Simulation summary

compound & symmetry & case & functional & largest shift of a host atom [Å] \\
\hline
Sc3Cd2InO8 & No. 8 & neutral Li interstitial (Li_i), 28 atoms per supercell & r2SCAN meta-GGA & 0.250 \\
Mg2CdZn3S6 & No. 8 & neutral native Cd interstitial (Cd_i), 24 atoms per supercell & HSE06 hybrid DFT & 0.209 \\
Cd4HgS2Se3 & No. 8 & neutral native Se interstitial (Se_i), 30 atoms per supercell & r2SCAN meta-GGA & 1.006 \\
LaRu & No. 194 & neutral C interstitial (C_i), 32 atoms per supercell & r2SCAN meta-GGA & 0.180 \\